When a complex of a substitutional N impurity at the O site and a substitutional Mg impurity at the Si site (N_O–Mg_Si) in alpha-quartz SiO2 (space group P3221) (charge +1, spin 1, about C1 symmetry, nucleus: O with 1 Si at 1.57 Å and 1 Mg at 1.84 Å, 2.86 Å from the atom with the most spin) is calculated with PBEsol on HSE06 geometries, the isotropic ¹⁷O hyperfine coupling a is -1.16 MHz, the axial ¹⁷O hyperfine coupling b (A∥ = a + 2b) is -2.69 MHz, the quadrupole coupling eQVzz/h of ¹⁷O is -2.18 MHz and the net spin on the atom (in its Voronoi cell) is 0.033 electrons.
We ran DD-PBE0 on HSE06 geometries on a substitutional Ti impurity at the Sn site (Ti_Sn) in cassiterite (SnO2) (charge +1, spin 1/2, about C2v symmetry, nucleus: O with 2 Sn at 2.20 Å and 1 Ti at 2.21 Å, with the most spin) and found that its isotropic ¹⁷O hyperfine coupling a is -51.2 MHz, its axial ¹⁷O hyperfine coupling b (A∥ = a + 2b) is -130 MHz, its quadrupole coupling eQVzz/h of ¹⁷O is -13.2 MHz and its net spin on the atom (in its Voronoi cell) is 0.887 electrons.
When a substitutional Cu impurity at the Ti site (Cu_Ti) in anatase (TiO2) (charge +2, spin 5/2, about Cs symmetry, nucleus: O with 3 Ti at 1.91 to 2.03 Å, 3.88 Å from the atom with the most spin, mean of 2 alike) is calculated with r²SCAN on HSE06 geometries (remark: a lower, rearranged state exists; in a test radical the isotropic part was over 25% off the all-electron value), the isotropic ¹⁷O hyperfine coupling a is -2.89 MHz and the axial ¹⁷O hyperfine coupling b (A∥ = a + 2b) is -1.97 MHz.
We ran DD-PBE0 on HSE06 geometries on interstitial O next to interstitial O in alpha-Al2O3 (space group R-3c) (charge +2, spin 1, about C1 symmetry, nucleus: O with 1 O at 1.31 Å and 1 Al at 1.79 Å, part of the defect, 3.4 Å from the atom with the most spin) and found that its isotropic ¹⁷O hyperfine coupling a is -25.8 MHz, its axial ¹⁷O hyperfine coupling b (A∥ = a + 2b) is -49.8 MHz, its quadrupole coupling eQVzz/h of ¹⁷O is 14.6 MHz and its net spin on the atom (in its Voronoi cell) is 0.538 electrons.
When a substitutional N impurity at the O site (N_O) in zircon (ZrSiO4) (charge 0, spin 1/2, about Cs symmetry, nucleus: O with 1 Si at 1.63 Å and 2 Zr at 2.13 to 2.27 Å, 3.07 Å from the atom with the most spin, mean of 2 alike) is calculated with DD-PBE0 on HSE06 geometries, the isotropic ¹⁷O hyperfine coupling a is -1.69 MHz, the axial ¹⁷O hyperfine coupling b (A∥ = a + 2b) is -1.51 MHz, the quadrupole coupling eQVzz/h of ¹⁷O is -2.70 MHz and the net spin on the atom (in its Voronoi cell) is 0.008 electrons.
We ran PBEsol on HSE06 geometries on La on Hf's site in monoclinic HfO2 (space group P21/c) (charge 0, spin 1/2, about C1 symmetry, nucleus: O with 2 Hf at 2.04 to 2.10 Å, 1 O at 2.10 Å and 1 La at 2.36 Å, with the most spin) and found that its isotropic ¹⁷O hyperfine coupling a is -35.2 MHz, its axial ¹⁷O hyperfine coupling b (A∥ = a + 2b) is -66.8 MHz, its quadrupole coupling eQVzz/h of ¹⁷O is -6.30 MHz and its net spin on the atom (in its Voronoi cell) is 0.416 electrons.
We ran DD-PBE0 on HSE06 geometries on W on In's site next to a vacancy of In in InGaZnO4 (space group P2/m) (Ga and Zn ordered in rows, charge +2, spin 1, on the In site with 6 O at a mean 2.19 Å and the In site with 6 O at a mean 2.19 Å, about C2 symmetry, nucleus: O with 2 Ga at 1.90 Å and 1 Zn at 1.99 Å, 2.85 Å from the atom with the most spin, mean of 2 alike) and found that its isotropic ¹⁷O hyperfine coupling a is -1.88 MHz, its axial ¹⁷O hyperfine coupling b (A∥ = a + 2b) is -2.38 MHz, its quadrupole coupling eQVzz/h of ¹⁷O is 5.14 MHz and its net spin on the atom (in its Voronoi cell) is 0.023 electrons.
We ran r²SCAN on HSE06 geometries on N on O's site next to N on O's site in beta-Ga2O3 (space group C2/m) (charge +1, spin 1/2, on the O site with 3 Ga at a mean 1.87 Å and the O site with 3 Ga at a mean 1.87 Å, about C2h symmetry, nucleus: O with 4 Ga at 1.87 to 2.08 Å, 2.7 Å from the atom with the most spin, mean of 4 alike) (remark: this charge is never the stable one; in a test radical the isotropic part was over 25% off the all-electron value) and found that its isotropic ¹⁷O hyperfine coupling a is 0.26 MHz and its axial ¹⁷O hyperfine coupling b (A∥ = a + 2b) is -4.12 MHz.
We ran DD-PBE0 on HSE06 geometries on a complex of a substitutional N impurity at the O site and a substitutional N impurity at the O site (N_O–N_O) in ZnO (charge -1, spin 1/2, about Cs symmetry, nucleus: O with 4 Zn at 1.96 to 2.02 Å, 3.22 Å from the atom with the most spin, mean of 2 alike) and found that its isotropic ¹⁷O hyperfine coupling a is -5.40 MHz, its axial ¹⁷O hyperfine coupling b (A∥ = a + 2b) is -2.90 MHz, its quadrupole coupling eQVzz/h of ¹⁷O is 0.29 MHz and its net spin on the atom (in its Voronoi cell) is 0.016 electrons.
We ran PBEsol on HSE06 geometries on an oxygen divacancy (V_O–V_O) in ordered Hf0.5Zr0.5O2 (space group Pc) (polar orthorhombic phase, Hf and Zr in alternate (001) planes, charge -1, spin 1/2, on the O site with 2 Hf and 2 Zr at a mean 2.19 Å and the O site with 2 Hf and 2 Zr at a mean 2.19 Å, about C1 symmetry, nucleus: O with 2 Hf at 2.04 to 2.13 Å and 1 Zr at 2.16 Å, 3.22 Å from the atom with the most spin) (remark: this charge is never the stable one) and found that its isotropic ¹⁷O hyperfine coupling a is -6.16 MHz, its axial ¹⁷O hyperfine coupling b (A∥ = a + 2b) is -1.48 MHz, its quadrupole coupling eQVzz/h of ¹⁷O is 1.07 MHz and its net spin on the atom (in its Voronoi cell) is 0.023 electrons.
We ran DD-PBE0 on HSE06 geometries on an O monovacancy (V_O) in quartz-type GeO2 (charge +1, spin 1/2, about C1 symmetry, nucleus: O with 2 Ge at 1.74 to 1.76 Å, 1.76 Å from the atom with the most spin) (remark: this charge is never the stable one) and found that its isotropic ¹⁷O hyperfine coupling a is -81.8 MHz, its axial ¹⁷O hyperfine coupling b (A∥ = a + 2b) is -11.9 MHz, its quadrupole coupling eQVzz/h of ¹⁷O is -7.76 MHz and its net spin on the atom (in its Voronoi cell) is 0.073 electrons.
When a complex of an interstitial F atom and a substitutional F impurity at the O site (F_i–F_O) in bixbyite In2O3 (charge +1, spin 1/2, about C1 symmetry, nucleus: O with 4 In at 2.21 to 2.26 Å and 1 O at 2.46 Å, 2.46 Å from the atom with the most spin) is calculated with HSE, the isotropic ¹⁷O hyperfine coupling a is -30.5 MHz, the axial ¹⁷O hyperfine coupling b (A∥ = a + 2b) is -61.0 MHz, the quadrupole coupling eQVzz/h of ¹⁷O is -7.26 MHz, the field-gradient asymmetry η is 0.24, the net spin on the atom (in its Voronoi cell) is 0.373 electrons and the net s spin on the atom (in its PAW sphere) is 0.007 electrons.
We ran HSE on a substitutional P impurity at the O site (P_O) in MgO (charge +1, spin 1, about D3d symmetry, nucleus: O with 6 Mg at 2.08 to 2.10 Å, 5.95 Å from the atom with the most spin, mean of 6 alike) and found that its isotropic ¹⁷O hyperfine coupling a is -0.38 MHz, its axial ¹⁷O hyperfine coupling b (A∥ = a + 2b) is -0.31 MHz, its quadrupole coupling eQVzz/h of ¹⁷O is 0.04 MHz, its net spin on the atom (in its Voronoi cell) is 0.003 electrons and its net p spin on the atom (in its PAW sphere) is 0.003 electrons.
We ran r²SCAN on HSE06 geometries on a complex of an O monovacancy and a substitutional F impurity at the O site (V_O–F_O) in monoclinic ZrO2 (charge 0, spin 1/2, on the O site with 4 Zr at a mean 2.21 Å and the O site with 3 Zr at a mean 2.09 Å, about C1 symmetry, nucleus: O with 3 Zr at 2.05 to 2.14 Å, 5.08 Å from the atom with the most spin) (remark: in a test radical the isotropic part was over 25% off the all-electron value) and found that its isotropic ¹⁷O hyperfine coupling a is -5.36 MHz and its axial ¹⁷O hyperfine coupling b (A∥ = a + 2b) is -0.75 MHz.
When a substitutional Ti impurity at the Si site (Ti_Si) in Si2N2O (space group Cmc21) (charge -1, spin 1/2, about C1 symmetry, nucleus: O with 1 Si at 1.59 Å and 1 Ti at 1.84 Å, 1.84 Å from the atom with the most spin) is calculated with HSE, the isotropic ¹⁷O hyperfine coupling a is 5.55 MHz, the axial ¹⁷O hyperfine coupling b (A∥ = a + 2b) is 1.34 MHz, the quadrupole coupling eQVzz/h of ¹⁷O is -2.41 MHz, the field-gradient asymmetry η is 0.18, the net spin on the atom (in its Voronoi cell) is 0.011 electrons and the net s spin on the atom (in its PAW sphere) is -0.001 electrons.
We ran r²SCAN on HSE06 geometries on interstitial H in HfSiO4 (space group I41/amd) (charge 0, spin 1/2, about C2 symmetry, nucleus: O with 1 Si at 1.63 Å and 2 Hf at 2.12 to 2.26 Å, 2.49 Å from the atom with the most spin, mean of 2 alike) (remark: this charge is never the stable one; in a test radical the isotropic part was over 25% off the all-electron value) and found that its isotropic ¹⁷O hyperfine coupling a is -6.38 MHz and its axial ¹⁷O hyperfine coupling b (A∥ = a + 2b) is -2.85 MHz.